Computed values

Formula & Symmetry & System & Method & Remark & Mean electron mass [m_e] \\
\hline
NaCuO & P4/mmm & - & DFT (LDA) & - & 0.54 \\
Ba$_3$Mn$_2$O$_8$ & R$\bar{3}$m & uniaxially strained by +1.5% along [0001] & WC & - & 1.63 \\
Ge6SSe2Te3 & C2/m & - & DFT-PBE & doubtful: the gap is so narrow that the bands may be inverted & 0.11 \\
InAu7O4 & C2/m & +1% biaxial strain in the (100) plane & DFT-PBE & - & 0.72 \\